formula, space group, case, functional, result
Sc₃C₂Cl, P3̄m1, "temperature: 600, doping: 21", r²SCAN's bands with HSE06's correction to the gap (with spin-orbit coupling), "calculated band gap with spin-orbit coupling, negative for an overlap 1.22 eV"
Pt₂Bi₃, P6₃/mmc, -, r²SCAN+rVV10, formation energy -0.20 eV/atom
LiGaS₂, I4̄2d, -, DD-r²SCANH with spin-orbit coupling, excess of the least direct gap over the band gap by DD-r2SCANH 0.00 eV
CrSeI, P4₂/mmc, transition: Curie, PBE linear response, Curie-Weiss temperature by linear response 367 K; magnon bandwidth by linear response 90 meV
RbNaTiO₃, C2/c, "gap: G0W0, wavelength: 589, thickness: 500", r²SCAN+rVV10 with independent particles and G0W0's gap, spread of the onset of absorption between polarisations 0.64 eV; absorption coefficient at 589 nm 0.00 per μm; electronic permittivity by independent particles 3.09; Abbe number 47.7
half-Heusler NbRuSb, -, -, r²SCAN, density 8.96 g/cm³; energy above competing phases -218 meV/atom; cohesive energy 5.62 eV/atom
InBF₄, Cmcm, -, HSE06, calculated least direct gap 5.46 eV
LuAgSe₂, P2₁2₁2₁, "temperature: 300, bands: hse06, carriers: electrons, doping: 19", "AMSET (r²SCAN's bands fitted to HSE06's, with spin-orbit coupling)", mobility of electrons at 300 K by AMSET along the second-best axis 10 cm²/(V s); share of polar phonons in the pure crystal's scattering of electrons at 300 K 98 %; rate at which polar phonons scatter electrons in the pure crystal at 300 K 111.6 per ps; conductivity with 10¹⁹ electrons per cm³ at 300 K by AMSET 58 S/cm; Seebeck coefficient with 10¹⁹ electrons per cm³ at 300 K by AMSET -279 μV/K
Li₃LuF₆, R3, -, r²SCAN+rVV10, density 4.91 g/cm³; energy above competing phases 86 meV/atom; cohesive energy 5.10 eV/atom
Hf₂BrCl, R3m, -, PBE, formation energy -1.11 eV/atom
NbO₂(ClO₂), Pnc2, -, r²SCAN+rVV10, volume 14.7 Å³/atom
Tl₂Zn₃SeS₄, R3m, -, r²SCAN+rVV10, calculated band gap 0.86 eV
CsHgSbSe3, Cmcm, "gap: own, wavelength: 2000, thickness: 500", "r²SCAN+rVV10 with independent particles and r²SCAN+rVV10's gap, at 2000 nm", refractive index at 2000 nm 3.74; birefringence at 2000 nm 1.873
GaBO₂Te, C2, -, r²SCAN, density-of-states mass of the electrons 1.07 mₑ; electron mass in the lightest direction 0.14 mₑ; electrons' distance to the next band at their edge 0.27 eV; density-of-states mass of the holes 0.79 mₑ; hole mass in the lightest direction 0.18 mₑ; hole mass in the heaviest direction 11.76 mₑ
Sn₂Ge₃O₈, R3̄m, -, r²SCAN, formation energy -1.63 eV/atom
rock-salt TiN, -, -, "r²SCAN, harmonic", "lowest optical phonon at Γ (negative if imaginary) by r2SCAN 522 cm⁻¹; highest phonon at Γ without the LO shift by r2SCAN 522 cm⁻¹; lowest phonon among the waves that double the cell (negative if imaginary) by r2SCAN 187 cm⁻¹; most imaginary phonon (negative, or 0 if there is none) by r2SCAN 0 cm⁻¹; top of the phonon spectrum by r2SCAN 601 cm⁻¹; mean phonon frequency by r2SCAN 393 cm⁻¹"
Cs2PdI4, Immm, -, the Bethe-Salpeter equation (on r²SCAN's bands), binding energy of the lowest singlet exciton by the Bethe-Salpeter equation 1.756 eV; height of the first bright exciton above the lowest singlet 791 meV; total oscillator strength of the first bright exciton 0.32 per nm³; height of the lowest singlet exciton above the lowest triplet 475.7 meV
TlNbOCl₄, C2, -, r²SCAN+rVV10, volume 23.8 Å³/atom
NaBiF4, P3, -, rev-vdW-DF2, volume 13.4 Å³/atom
Ga(NH₂)F₂, Amm2, -, r²SCAN+rVV10, volume 9.5 Å³/atom
Li₅Pt₆P₆, Im3̄m, -, r²SCAN, volume 15.3 Å³/atom
Cs₂SnF₆, P3̄m1, -, HSE06, calculated band gap 8.00 eV
SrPd₂Zn₂, I4/mmm, -, "phonons alone in r²SCAN, at 300 K", mean free path of electrons at 300 K in r2SCAN 16.4 nm
Na₃VO₄, P4̄3m, -, r²SCAN, hydrostatic piezoelectric coefficient 0.0 pC/N; largest piezoelectric shear coefficient 21.9 pC/N; largest coupling of a shear thickness vibration 20.1 %